Formula; System; Method; Remark; Binding energy referenced to interstitial hydrogen 6.3 Å inside the germanium (positive when bound, Fermi level at the germanium valence band edge) [eV]; Binding energy relative to interstitial H at a depth of 6.3 Å in the Ge (positive if bound) with the Fermi level at Ge midgap [eV]; E_bind w.r.t. interstitial H lying 6.3 Å into the Ge (εF = E_CBM of Ge, positive if exothermic) [eV]
substitutional N on the Ge site with added H near the GeO2/Ge(001) interface; 4.0 Å into the Ge from interface 1; DFT-r2SCAN; "one site in one model; not checked against measurements"; 2.08; 2.08; 1.88